{"compound": "FeCr4Nb5", "space_group": "P4/mmm", "system": "(110)-oriented surface, 8.6 Å slab", "method": "DFT (r2SCAN)", "magnetic moment [μB per atom]": 0.65}
{"compound": "AuLaO", "space_group": "R-3m", "system": "(11-20)-oriented surface, 4.1 Å slab", "method": "vdW-DF2", "remark": "doubtful: it includes the strain energy of another functional's geometry", "surface formation energy [J/m2]": 0.76}
{"compound": "SnCdGe2O6", "space_group": "C2/c", "system": "(001)-oriented surface, 5.3 Å slab", "method": "DFT (PBEsol)", "average nearest-neighbor distance ⟨dNN⟩ [Å]": 1.830, "distance between the top and bottom atomic planes of the slab [Å]": 4.142, "shortest interatomic distance d_min [Å]": 1.711}
{"compound": "ε-titanium(II) oxide", "system": "Ir_Ti center (6-fold site), 1-in-18 replacement", "method": "DFT (LDA)", "DOS near EF (about ±0.4 eV) [states/eV per atom]": 0.242}
{"compound": "Mo2S3Te", "space_group": "P2/m", "system": "two-dimensional crystal, 1-layer", "method": "r2SCAN+D3(BJ)", "remark": "doubtful", "ionization potential (IP) [eV]": 6.18}
{"compound": "phosphonium bromide", "space_group": "P4/nmm", "system": "two-dimensional crystal, 3 layers thick", "method": "rev-vdW-DF2", "theoretical band gap [eV]": 3.32}
{"compound": "Ga3Zn6Sr2", "space_group": "P-62m", "method": "r2SCAN+D3(BJ)-ATM", "theoretical band gap [eV]": 0.00}
{"compound": "Rh7Al", "space_group": "Fm-3m", "system": "Pd substituting for Rh (next to 2 Al and 10 Rh), 1 in 28", "method": "PET-OMat-S (machine-learned potential)", "substitution energy E_sub [eV]": 0.09}
{"compound": "AlInPd2Ba", "space_group": "Cmme", "system": "Y_Ba center, 1-in-6 replacement", "method": "DFT (PBEsol)", "substitution energy E_sub [eV]": -0.34}
{"compound": "Os2AlInO8", "space_group": "P-1", "method": "DFT (PBEsol)", "remark": "doubtful", "ΔE_mix vs. P21/c OsAlO4 and P21/c OsInO4 [meV atom⁻¹]": 18.90}
{"compound": "NbTaN", "space_group": "P21/m", "method": "DFT (r2SCAN)", "atomic volume [Å^3/atom]": 13.6}
{"compound": "Ca2SrAs2", "space_group": "P-3m1", "method": "SCAN+rVV10", "theoretical maximum gap around the Fermi energy [eV]": 1.864, "theoretical HOMO-LUMO gap [eV]": 1.864}
{"compound": "vacancy-ordered double perovskite rubidium hexabromotitanate(IV)", "system": "Sb_Ti center, 1-in-4 replacement", "method": "DFT (LDA)", "theoretical HOMO-LUMO gap [eV]": 0.000}
{"compound": "Fr5Br2I3", "space_group": "C2/m", "system": "(110) surface, 10.1 Å film", "method": "hybrid DFT (HSE06)", "theoretical band gap [eV]": 4.23}
{"compound": "Co2GdB2", "space_group": "I4/mmm", "method": "DFT (r2SCAN)", "DOS near EF (about ±0.2 eV) [states/eV per atom]": 0.347, "DOS spin polarization near EF [%]": 4.65, "largest atomic spin magnetic moment [μB]": 7.111}
{"compound": "ZnPt3Ca2", "space_group": "R-3m", "system": "neutral H_i center, 24-atom simulation cell", "method": "DFT (PBEsol)", "DOS near EF (about ±0.4 eV) [states/eV per atom]": 0.344}
{"compound": "In2GaBP4", "space_group": "Pm", "system": "neutral Li interstitial, 32-atom cell", "method": "DFT (r2SCAN)", "maximum host-atom displacement [Å]": 0.859}
{"compound": "In4N2PAs", "space_group": "P-42m", "system": "Si_P center, 1-in-4 replacement", "method": "SCAN+rVV10", "remark": "doubtful: it includes the strain energy of another functional's geometry", "substitution energy E_sub [eV]": 1.86}
{"compound": "TlKTe2", "space_group": "I4/mcm", "system": "As_Te center, 1-in-16 replacement", "method": "PBEsol+D3(BJ)", "theoretical HOMO-LUMO gap [eV]": 0.000}
{"compound": "cubic perovskite MoBaO3", "space_group": "Pm-3m", "system": "Te_Mo center, 1-in-8 replacement", "method": "hybrid DFT (HSE06)", "remark": "doubtful: the cell's symmetry or starting geometry may have kept it from a lower structure", "substitution energy E_sub [eV]": 4.98}
{"compound": "Al5Pd6", "space_group": "Immm", "system": "(001)-oriented surface, 6.4 Å slab", "method": "DFT (PBEsol)", "surface formation energy [J/m2]": 1.42}
{"compound": "Cd3S2Te", "space_group": "P3m1", "system": "(11-20)-oriented surface, 8.5 Å slab", "method": "HISS+SOC", "theoretical band gap [eV]": 2.40}
{"compound": "Cu2SnP2", "space_group": "P-3m1", "system": "(10-11) surface, 5.9 Å film", "method": "HISS", "DOS near EF (about ±0.2 eV) [states/eV per atom]": 0.419}
{"compound": "AlNiScN", "space_group": "P4/nmm", "system": "(100)-oriented surface, 9.9 Å slab", "method": "DFT (PBEsol)", "theoretical band gap [eV]": 0.00}
{"compound": "SrSiAs2", "system": "thin (110)-oriented layer, about 10 Å thick, orientation given in the ordered crystal's axes, with bismuth in place of the outermost arsenic", "method": "DFT (LDA)", "ionization potential (IP) [eV]": 4.58}
{"compound": "iridium", "space_group": "P63/mmc", "system": "(0001)-oriented surface, 6.6 Å slab", "method": "optPBE-vdW", "remark": "doubtful: it includes the strain energy of another functional's geometry", "surface formation energy [J/m2]": 2.41}
{"compound": "Mo2Ti3Ta", "space_group": "P4/mmm", "method": "DFT (r2SCAN)", "bulk modulus B [GPa]": 157}
{"compound": "Zn3HfMg2", "space_group": "P4/mmm", "method": "r2SCAN+D3(BJ)-ATM+SOC", "DOS near EF (about ±0.2 eV) [states/eV per atom]": 0.359}
{"compound": "CsCl-type RhIn", "space_group": "Pm-3m", "system": "Zr substituting for In, 3.7% Zr", "method": "DFT (r2SCAN)", "DOS near EF (about ±0.4 eV) [states/eV per atom]": 0.496}
{"compound": "ZnCuHf", "space_group": "P-62m", "system": "(10-10)-oriented surface, 11.7 Å slab", "method": "DFT (PBEsol)", "electron work function [eV]": 3.97}
{"compound": "Mg6La2Ge3", "space_group": "P-62m", "system": "(10-10) surface, 21.3 Å film", "method": "hybrid DFT (HSE06)", "DOS near EF (about ±0.2 eV) [states/eV per atom]": 0.224}
{"compound": "Si2CSn", "space_group": "Fmm2", "system": "(100) surface, 16.5 Å film", "method": "hybrid DFT (HSE06)", "theoretical minimum direct energy gap [eV]": 1.312}